compound & system & functional & remark & result \\
\hline
silicon (100) surface in the 2×1 reconstruction with one fluorine atom at each end of every dimer & etch step F2(g) → F (on a further Si and a further Si) + F (on the site's neighbour Si), with the surface's Si-Si parted (the first reaction of F2 near the Si-Si dimer bond of (*O)2(*SiF)SiF; O inserted in two of its back bonds), 1.18 nm² surface cell & transition-state theory on RPBE//r2SCAN+rVV10 & r2SCAN+rVV10 missed its lab check on barriers; another bond may react more easily & common logarithm of the rate in s⁻¹ per empty site for crossing the barrier from the gas at 1 Torr and 25 °C -1.7; common logarithm of the rate in s⁻¹ per empty site for crossing the barrier from the gas at 1 Torr and 250 °C 0.5; common logarithm of the rate in s⁻¹ per empty site for crossing the barrier from the gas at 1 Torr and 600 °C 1.9 \\
silanol-terminated SiO₂(101) in the α-cristobalite structure, αOH = 4.9 OH/nm² (single silanols only) & reaction O-BCl2* + H → O-BCl* + HCl (ligand's removal by a hydrogen atom; following O-H* + BCl3 → O-BCl2* + HCl; the grafted B is bonded to one O of the surface), 1.63 nm² surface cell & transition-state theory on ωB97M-V//r2SCAN+rVV10 with a CCSD(T) cluster correction & not checked against measurements & lg(r/s⁻¹) per free surface site, gas → TS, 1 Torr, 100 °C -10.6; lg(r/s⁻¹) per free surface site, gas → TS, 1 Torr, 200 °C -7.2; lg(r/s⁻¹) per free surface site, gas → TS, 1 Torr, 300 °C -5.0; lg(r/s⁻¹) per free surface site, gas → TS, 1 Torr, 400 °C -3.4 \\